alpha-Al₂O₃ in R3̄c, vacancy on the aluminum sublattice, charge 0, spin 3/2, about C3 symmetry, nucleus: Al with 6 O at 1.84 to 1.99 Å, 1.87 Å from the atom with the most spin, mean of 3 alike; DD-PBE0 on HSE06 geometries (remark: the ground state is unsure; the isotropic part lacks core polarization); a_iso(²⁷Al): -6.79 MHz; ²⁷Al anisotropic hyperfine constant b (A∥ = a + 2b): 0.44 MHz
2H-AlN, nitrogen interstitial, charge +2, spin 1/2, about C1 symmetry, nucleus: Al with 4 N at 1.82 to 1.93 Å, 1.93 Å from the atom with the most spin; r2SCAN on HSE06 geometries (remark: the isotropic part lacks core polarization); a_iso(²⁷Al): 6.78 MHz; ²⁷Al anisotropic hyperfine constant b (A∥ = a + 2b): 2.98 MHz